Simulation summary

Crystal & Symmetry & Method & Formation energy referenced to the Pm phases of MgZnTe$_2$ and MgZnSe$_2$ [meV per atom] \\
\hline
triclinic Mg4 Se5 Te3 Zn4 & P1 & HSE06 & 15.29 \\